Compound, Symmetry, Theory, Result
NdSmO2Se, "P3m1, no. 156", r²SCAN shifted to the HSE06 gap, refractive index for 589 nm light polarised normal to the c axis 2.32; n_c(589 nm) 2.36
zinc pyroarsenate (Zn2As2O7), "C2/c, no. 15", r²SCAN shifted to the HSE06 gap, n(589 nm) at 28° from the a axis 1.78; principal refractive index at 589 nm (axis inclined 47° to c) 1.81; RI at 589 nm (along b) 1.82
K2TmYO4, P2/m, r²SCAN shifted to the HSE06 gap, index of refraction at 589 nm for light polarized perpendicular to the ab-plane 1.77; RI at 589 nm (along b) 1.84; n_a(589 nm) 1.84
C30H24MnN4O8, "P-1, no. 2", r²SCAN+rVV10 shifted to the HSE06 gap, principal refractive index at 589 nm (axis inclined 53° to c) 1.54; principal refractive index at 589 nm (axis inclined 51° to c) 1.89; refractive index n at 45° from [010] (λ = 589 nm) 2.05
Mn7CrO16, "P2/m, no. 10", r²SCAN+U shifted to the HSE06 gap, principal refractive index at 589 nm (axis inclined 16° to c) 2.58; RI at 589 nm (along b) 2.58; n(589 nm) at 16° from the a axis 2.72
thiogallate-type cadmium thioaluminate, -, r²SCAN shifted to the HSE06 gap, refractive index for 589 nm light polarised normal to the c axis 2.25; n_c(589 nm) 2.23
Cs6UO6, "R-3, no. 148", r²SCAN+rVV10 shifted to the HSE06 gap, refractive index for 589 nm light polarised normal to the c axis 1.92; n_c(589 nm) 1.90
C13H8Cl2O, "C2/c, no. 15", r²SCAN+rVV10 shifted to the HSE06 gap, n_c(589 nm) 1.61; RI at 589 nm (along b) 1.99; refractive index at 589 nm normal to the bc plane 2.15